DFT results

According to r²SCAN+rVV10, In$_{8}$Bi intermetallic (P$\bar{3}$1m, no. 162) has a D$_{calc}$ of 7.83 g/cm3, an E$_{coh}$ of 2.61 eV per atom and a density of states at the Fermi level of 0.48 per eV per atom.

According to r2SCAN meta-GGA, the (110) surface of PrRu2B2 (Fddd) has a workfunction of 4.32 eV.